formula  system  functional  remark  result
α-Al2O3(1-102), hydroxylated with 4.1 singly coordinated (terminal) OH and 4.1 bridging OH per nm²  ordered monolayer of the aminosilane C8H21NSi (O-H* + R-SiMe2(NMe2) → O-SiMe2R* + HNMe2, R = butyl), 2.74 molecules per square nanometre, with 2 in the computational cell  rev-vdW-DF2  not checked against measurements  average reaction energy per adsorbate (uncoated surface and gas as reference, negative = favourable) -1.07 eV; areal reaction energy ΔE/A (uncoated surface and gas as reference, ΔE < 0 favorable) -2.9 eV/nm²
bare TiN(100)  ordered monolayer of the sulfonic acid C18H38O3S (R-SO3H → RSO3* + ½ H2, R = octadecyl), 4.48 molecules per nm², 2 per cell  optB88-vdW on rev-vdW-DF2 geometries  not checked against measurements  average reaction energy per adsorbate (uncoated surface and gas as reference, negative = favourable) -4.94 eV
clean (101) facet of anatase-phase TiO2  ordered monolayer of the phosphonic acid C7H9O3P (R-PO(OH)2 → RPO3H* + H*, R = benzyl, H* on a surface anion), 2.58 molecules per square nanometre, with 1 in the computational cell  rev-vdW-DF2  not checked against measurements; protons moved, so the layer isn't quite the equation's product  average reaction energy per adsorbate (uncoated surface and gas as reference, negative = favourable) -2.58 eV; areal reaction energy ΔE/A (uncoated surface and gas as reference, ΔE < 0 favorable) -6.7 eV/nm²
Rh(111) (clean surface)  ordered monolayer of the phosphonic acid C2H7O3P (R-PO(OH)2 → RPO3H* + ½ H2, R = ethyl), 4.02 molecules per square nanometre, with 1 in the computational cell  optB88-vdW on rev-vdW-DF2 geometries  not checked against measurements  average reaction energy per adsorbate (uncoated surface and gas as reference, negative = favourable) -1.81 eV